First-principles data

r²SCAN run on Be6BCl3F12 (space group R-3m) finished: volume per atom = 16.0 A^3/atom